BEEF-vdW on rescaled rev-vdW-DF2 geometries run on Hf in place of one Ti atom 4.2 Å below the Al-terminated γ-TiAl(110) surface, indices of the four-atom cell (remark: the same calculation in rev-vdW-DF2 missed its lab check on pure metals) finished: substitution energy of Hf for Ti relative to bulk Hf and bulk Ti = 0.26 eV
r2SCAN+rVV10 on rescaled rev-vdW-DF2 geometries run on tin replacing one host atom in the outermost plane of the rhodium (100) surface (remark: the same calculation in rev-vdW-DF2 missed its lab check on pure metals) finished: E_sub (Sn replacing Rh, solid α-Sn and solid Rh references) = -2.24 eV, segregation energy relative to the equivalent site 3.7 Å below the surface (negative if this site is favored) = -1.65 eV
RPBE on r2SCAN geometries run on Zr-for-Ta substitution in amorphous Ta36Si14N50, site-averaged (remark: not checked against measurements; a learned potential made the glass; only 1 site gave a value) finished: substitutional formation energy referenced to bulk Zr and bulk Ta = -0.61 eV
r2SCAN+rVV10 on rescaled rev-vdW-DF2 geometries run on single Ta-for-Ru substitution 1.3 Å under the terminating Al plane of RuAl(100) (remark: the same calculation in rev-vdW-DF2 missed its lab check on pure metals) finished: substitution energy of Ta for Ru relative to bulk Ta and bulk Ru = 1.62 eV, segregation energy relative to the equivalent site 4.3 Å below the surface (negative if this site is favored) = 1.21 eV
BEEF-vdW on rescaled rev-vdW-DF2 geometries run on substitutional Ti impurity at a lattice site 4.2 Å beneath the (0001) surface of Ru (remark: the same calculation in rev-vdW-DF2 missed its lab check on pure metals) finished: substitution energy of Ti for Ru relative to bulk Ti and bulk Ru = -0.98 eV
r2SCAN+rVV10 on rescaled rev-vdW-DF2 geometries run on one boron atom incorporated on the nickel sublattice of NiAl at 2.1 Å below the Al/Ni-terminated (110) face, B moves off-site on relaxation (remark: the same calculation in rev-vdW-DF2 missed its lab check on pure metals) finished: formation energy of substitutional B on the Ni site relative to BH3(g) − 3/2 H2(g) and ferromagnetic Ni(s) = 1.45 eV, segregation energy relative to the equivalent site 4.2 Å below the surface (negative if this site is favored) = -0.36 eV
BEEF-vdW on rescaled rev-vdW-DF2 geometries run on Sb filling a single Rh vacancy 0.8 Å beneath the MnP-type RhSi(011) surface with Si termination, b < a < c setting, Sb relaxes off-site (remark: the same calculation in rev-vdW-DF2 missed its lab check on pure metals) finished: substitution energy of Sb for Rh (Sb referenced to gas-phase SbH3 minus 3/2 H2, Rh to solid Rh) = 0.33 eV
r2SCAN+rVV10 on rescaled rev-vdW-DF2 geometries run on Mo in place of one Ti atom 0.2 Å below the TiN(100) surface (remark: the same calculation in rev-vdW-DF2 missed its lab check on pure metals; run without spin, though it may be magnetic) finished: substitution energy of Mo for Ti relative to bulk Mo and bulk Ti = 3.18 eV, segregation energy relative to the equivalent site 4.2 Å below the surface (negative if this site is favored) = -0.21 eV
DFT-r2SCAN run on Cu on W's site in amorphous WSi2, mean over sites (remark: not checked against measurements; a learned potential made the glass) finished: substitutional formation energy referenced to bulk Cu and bulk W = 1.04 eV
rev-vdW-DF2 run on substitutional P at a top-layer Si site of the Si-terminated tetragonal WSi2(112) surface (remark: this method missed its lab check on pure metals) finished: substitution energy of P for Si (P referenced to gas-phase PH3 minus 3/2 H2, Si to solid Si) = -0.67 eV, segregation energy relative to the equivalent site 4.4 Å below the surface (negative if this site is favored) = -0.38 eV
BEEF-vdW on rescaled rev-vdW-DF2 geometries run on Si-terminated IrSi(011) surface with one Si atom at 1.5 Å depth replaced by Ga, axes chosen so that b < a < c (remark: the same calculation in rev-vdW-DF2 missed its lab check on pure metals) finished: substitution energy of Ga for Si (Ga referenced to gas-phase GaH3 minus 3/2 H2, Si to solid Si) = -0.42 eV, segregation energy relative to the equivalent site 4.5 Å below the surface (negative if this site is favored) = -0.02 eV
rev-vdW-DF2 run on phosphorus replacing one host atom in the outermost plane of the titanium (0001) surface (remark: this method missed its lab check on pure metals; magnetic, but relaxed without spin) finished: substitution energy of P for Ti (P referenced to gas-phase PH3 minus 3/2 H2, Ti to solid Ti) = -3.19 eV, segregation energy relative to the equivalent site 4.5 Å below the surface (negative if this site is favored) = -0.75 eV
BEEF-vdW on rescaled rev-vdW-DF2 geometries run on N in place of one W atom 2.2 Å below the W(110) surface, N relaxes off the site (remark: the same calculation in rev-vdW-DF2 missed its lab check on pure metals) finished: substitution energy of N for W (N referenced to gas-phase NH3 minus 3/2 H2, W to solid W) = 2.91 eV, segregation energy relative to the equivalent site 4.4 Å below the surface (negative if this site is favored) = -0.31 eV
r2SCAN+rVV10 on rescaled rev-vdW-DF2 geometries run on substitutional Si impurity at a lattice site 3.9 Å beneath the (100) surface of Pd (remark: the same calculation in rev-vdW-DF2 missed its lab check on pure metals) finished: substitution energy of Si for Pd relative to bulk Si and bulk Pd = -2.05 eV
rev-vdW-DF2 run on substitutional Sb impurity at a lattice site 2.2 Å beneath the (111) surface of Ir (remark: this method missed its lab check on pure metals) finished: substitution energy of Sb for Ir (Sb referenced to gas-phase SbH3 minus 3/2 H2, Ir to solid Ir) = -0.34 eV, segregation energy relative to the equivalent site 4.4 Å below the surface (negative if this site is favored) = -0.23 eV
rev-vdW-DF2 run on Si-terminated Mo3Si(110) surface with one Si atom at 3.2 Å depth replaced by Zn (remark: this method missed its lab check on pure metals) finished: substitution energy of Zn for Si relative to bulk Zn and bulk Si = 1.08 eV
BEEF-vdW on rescaled rev-vdW-DF2 geometries run on Si-terminated CoSi2(111) surface with one Si atom at 6.1 Å depth replaced by Ge (remark: the same calculation in rev-vdW-DF2 missed its lab check on pure metals; the thin clean slab is slightly more stable with its upper planes slid) finished: substitution energy of Ge for Si relative to bulk Ge and bulk Si = 0.75 eV
BEEF-vdW on rescaled rev-vdW-DF2 geometries run on Cu in place of one Si atom 3.5 Å below the Ni-terminated δ-Ni2Si(100) surface, axes b < a < c (remark: the same calculation in rev-vdW-DF2 missed its lab check on pure metals; the clean slab may be magnetic) finished: substitution energy of Cu for Si relative to bulk Cu and bulk Si = 1.63 eV
r2SCAN+rVV10 on rescaled rev-vdW-DF2 geometries run on P in place of one Ta atom 1.2 Å below the Si-terminated TaSi2(10-12) surface, P relaxes off the site (remark: the same calculation in rev-vdW-DF2 missed its lab check on pure metals; metastable, as the impurity lies lower away from the site) finished: substitution energy of P for Ta (P referenced to gas-phase PH3 minus 3/2 H2, Ta to solid Ta) = 2.46 eV
BEEF-vdW on rescaled rev-vdW-DF2 geometries run on Si-terminated NiSi2(111) surface with one Si atom at 4.6 Å depth replaced by Ge (remark: the same calculation in rev-vdW-DF2 missed its lab check on pure metals) finished: substitution energy of Ge for Si relative to bulk Ge and bulk Si = 0.46 eV
RPBE on rescaled rev-vdW-DF2 geometries run on nitrogen replacing one host atom in the outermost plane of the niobium (110) surface, N moves off-site on relaxation (remark: the same calculation in rev-vdW-DF2 missed its lab check on pure metals) finished: substitution energy of N for Nb (N referenced to gas-phase NH3 minus 3/2 H2, Nb to solid Nb) = -0.12 eV, segregation energy relative to the equivalent site 4.6 Å below the surface (negative if this site is favored) = -1.22 eV
BEEF-vdW on rescaled rev-vdW-DF2 geometries run on Ti substituting for one Cu atom at a depth of 3.5 Å in Al-terminated θ-CuAl2(001) (remark: the same calculation in rev-vdW-DF2 missed its lab check on pure metals) finished: substitution energy of Ti for Cu relative to bulk Ti and bulk Cu = 1.20 eV
BEEF-vdW on rescaled rev-vdW-DF2 geometries run on substitutional B impurity at a lattice site 4.6 Å beneath the (111) surface of Pt, B moves off-site on relaxation (remark: the same calculation in rev-vdW-DF2 missed its lab check on pure metals) finished: substitution energy of B for Pt (B referenced to gas-phase BH3 minus 3/2 H2, Pt to solid Pt) = -0.90 eV
r2SCAN+rVV10 on rescaled rev-vdW-DF2 geometries run on Al/Sc-terminated Al3Sc(111) with one Al atom 2.5 Å below the surface replaced by Ga (remark: the same calculation in rev-vdW-DF2 missed its lab check on pure metals) finished: substitution energy of Ga for Al (Ga referenced to gas-phase GaH3 minus 3/2 H2, Al to solid Al) = -1.69 eV, segregation energy relative to the equivalent site 4.9 Å below the surface (negative if this site is favored) = -0.02 eV
r2SCAN+rVV10 on rescaled rev-vdW-DF2 geometries run on Pt in place of one Si atom 0.6 Å below the Si-terminated hexagonal MoSi2(10-11) surface (remark: the same calculation in rev-vdW-DF2 missed its lab check on pure metals) finished: substitution energy of Pt for Si relative to bulk Pt and bulk Si = 0.34 eV, segregation energy relative to the equivalent site 4.5 Å below the surface (negative if this site is favored) = -1.09 eV
r2SCAN+rVV10 on rescaled rev-vdW-DF2 geometries run on Si/Ti-terminated TiSi(210) with one outermost Si atom replaced by N, axes b < c < a (remark: the same calculation in rev-vdW-DF2 missed its lab check on pure metals) finished: substitution energy of N for Si (N referenced to gas-phase NH3 minus 3/2 H2, Si to solid Si) = 0.80 eV, segregation energy relative to the equivalent site 5.0 Å below the surface (negative if this site is favored) = -0.74 eV
BEEF-vdW on rescaled rev-vdW-DF2 geometries run on gallium substituted for one ruthenium atom 0.2 Å beneath the CsCl-type RuSi(110) surface terminated by both ruthenium and silicon (remark: the same calculation in rev-vdW-DF2 missed its lab check on pure metals) finished: substitution energy of Ga for Ru (Ga referenced to gas-phase GaH3 minus 3/2 H2, Ru to solid Ru) = -0.13 eV, segregation energy relative to the equivalent site 4.2 Å below the surface (negative if this site is favored) = -2.07 eV
RPBE on rescaled rev-vdW-DF2 geometries run on Cu in place of one Ta atom 1.3 Å below the Al-terminated Al3Ta(110) surface, Cu relaxes off the site (remark: the same calculation in rev-vdW-DF2 missed its lab check on pure metals) finished: substitution energy of Cu for Ta relative to bulk Cu and bulk Ta = 1.35 eV, segregation energy relative to the equivalent site 4.0 Å below the surface (negative if this site is favored) = -0.06 eV
rev-vdW-DF2 run on Ir in place of one Ni atom 0.5 Å below the Ni/Si-terminated NiSi(111) surface, axes b < a < c (remark: this method missed its lab check on pure metals) finished: E_f(Ir_Ni) vs. solid Ir and FM bulk Ni = -0.12 eV, segregation energy relative to the equivalent site 4.0 Å below the surface (negative if this site is favored) = 0.14 eV
r2SCAN+rVV10 on rescaled rev-vdW-DF2 geometries run on substitutional Sn impurity at a lattice site 2.5 Å beneath the (111) surface of Mo (remark: the same calculation in rev-vdW-DF2 missed its lab check on pure metals) finished: E_sub (Sn replacing Mo, solid α-Sn and solid Mo references) = 1.19 eV, segregation energy relative to the equivalent site 5.2 Å below the surface (negative if this site is favored) = 0.18 eV
BEEF-vdW on rescaled rev-vdW-DF2 geometries run on boron replacing one host atom in the outermost plane of the aluminum (111) surface, B moves off-site on relaxation (remark: the same calculation in rev-vdW-DF2 missed its lab check on pure metals) finished: substitution energy of B for Al (B referenced to gas-phase BH3 minus 3/2 H2, Al to solid Al) = 0.75 eV, segregation energy relative to the equivalent site 4.7 Å below the surface (negative if this site is favored) = -0.29 eV
BEEF-vdW on rescaled rev-vdW-DF2 geometries run on O in place of one Al atom 1.1 Å below the Al-terminated Al3Ti(110) surface, O relaxes off the site (remark: the same calculation in rev-vdW-DF2 missed its lab check on pure metals; metastable, as a structure with a displaced host atom lies lower) finished: E_sub (O from H2O(g) − H2(g), Al to Al(s)) = 0.39 eV, segregation energy relative to the equivalent site 4.0 Å below the surface (negative if this site is favored) = -0.65 eV